Formula & Space group & Theory & Result & measured \\
\hline
rhombohedral K1 N1 O3 & #160 & rev-vdW-DF2 & density 2.23 g/cm3; ΔE vs. competing phases -138 meV/atom & K1 N1 O3 (Pnma): density 2.1 g/cm³ (specific gravity) \\
Pd5CdP & P4/mmm & r²SCAN & density 10.34 g/cm3; ΔE vs. competing phases -32 meV/atom; E_coh per atom 4.05 eV per atom; density of states at the Fermi level 0.30 per eV per atom & - \\
cubic ordered Ta0.75Nb0.25 & #225 & r²SCAN+rVV10 & density 14.75 g/cm3; ΔE vs. competing phases 9 meV/atom; E_coh per atom 7.95 eV per atom; density of states at the Fermi level 1.26 per eV per atom & - \\
orthorhombic Ni2 P3 V1 & #62 & r²SCAN & density 5.75 g/cm3; ΔE vs. competing phases 91 meV/atom; E_coh per atom 4.56 eV per atom; density of states at the Fermi level 0.23 per eV per atom & - \\
NbSe2Cl2 & P-1 & r²SCAN+rVV10 & density 4.49 g/cm3; ΔE vs. competing phases -9 meV/atom; E_coh per atom 4.13 eV per atom & - \\
rhombohedral B6 In1 La4 Ni2 & #166 & r²SCAN & density 6.86 g/cm3; ΔE vs. competing phases 21 meV/atom; E_coh per atom 5.49 eV per atom; density of states at the Fermi level 0.31 per eV per atom & - \\
trigonal Ge2 O6 Zr1 & #162 & r²SCAN+rVV10 & density 5.89 g/cm3; ΔE vs. competing phases 37 meV/atom; E_coh per atom 5.95 eV per atom & - \\
hexagonal O8 Sn3 Sr2 & #186 & r²SCAN & density 5.43 g/cm3; ΔE vs. competing phases 126 meV/atom; E_coh per atom 4.99 eV per atom & - \\